First-principles data

* RuNi2Cu2Al5, (110) film, about 8 Å thick (on the ordered crystal's own axes), with In for the outermost Al: HSE density of electronic states g(E) within roughly 0.2 eV on either side of the Fermi level 0.336 states/eV per atom
* La2Pd2Sn (space group P4/mbm), (100) surface, 7.8 Å film: r²SCAN+SOC density of electronic states g(E) within roughly 0.2 eV on either side of the Fermi level 0.584 states/eV per atom
* MoAs2 (space group C2/m), (010) surface, 9.8 Å film: DFT-LDA density of electronic states g(E) within roughly 0.2 eV on either side of the Fermi level 0.548 states/eV per atom
* MgSc3Pd2 (space group P4/mmm), (110) surface, 9.5 Å film: HSE density of electronic states g(E) within roughly 0.2 eV on either side of the Fermi level 0.657 states/eV per atom
* Ga3Bi (space group P6_3/mmc), (10-10) surface, 11.4 Å film: OFR2 (remark: doubtful) density of electronic states g(E) within roughly 0.2 eV on either side of the Fermi level 0.298 states/eV per atom
* Ti4Nb3Pt2 (space group P-3m1): HSE density of electronic states g(E) within roughly 0.2 eV on either side of the Fermi level 0.452 states/eV per atom
* TaCoCuAl (space group P4mm), (110) surface, 8.0 Å film: GGA-PBEsol density of electronic states g(E) within roughly 0.2 eV on either side of the Fermi level 0.736 states/eV per atom
* CaNiCN, film, in (100) orientation,, about 9 Å thick (on the ordered crystal's own axes), with Pb for the outermost Ca: MS-B86bl (remark: doubtful) density of electronic states g(E) within roughly 0.2 eV on either side of the Fermi level 0.278 states/eV per atom
* Cu2P, film, in (111) orientation,, about 12 Å thick, with Au for the outermost Cu: HISS+SOC density of electronic states g(E) within roughly 0.2 eV on either side of the Fermi level 0.325 states/eV per atom
* Nb3Ru (space group Immm), (100) surface, 9.6 Å film: r²SCAN+SOC density of electronic states g(E) within roughly 0.2 eV on either side of the Fermi level 0.935 states/eV per atom
* SrTiIr (space group P4/nmm), (100) surface, 6.4 Å film: SCAN+rVV10 density of electronic states g(E) within roughly 0.2 eV on either side of the Fermi level 1.120 states/eV per atom
* Hf2TiN (space group Immm): r²SCAN density of electronic states g(E) within roughly 0.2 eV on either side of the Fermi level 0.499 states/eV per atom, Fermi velocity averaged over the Fermi surface 3.736 10⁵ m/s
* CoAg2Al2 (space group R3m), (11-20) surface, 8.4 Å film: HSE density of electronic states g(E) within roughly 0.2 eV on either side of the Fermi level 0.300 states/eV per atom, degree of spin polarisation around E_F 7.34 %, largest atomic spin magnetic moment 1.985 Bohr magnetons
* FeCoNi3 (space group R3m), (11-20) surface, 7.4 Å film: DFT-LDA density of electronic states g(E) within roughly 0.2 eV on either side of the Fermi level 1.236 states/eV per atom, degree of spin polarisation around E_F -71.99 %, largest atomic spin magnetic moment 2.988 Bohr magnetons
* W5Mo (space group P4/mmm), (110) surface, 8.9 Å film: HSE (remark: doubtful) density of electronic states g(E) within roughly 0.2 eV on either side of the Fermi level 0.639 states/eV per atom
* BaMgAuAg (space group R3m), (11-20) surface, 7.1 Å film: DFT-LDA (remark: doubtful) density of electronic states g(E) within roughly 0.2 eV on either side of the Fermi level 0.476 states/eV per atom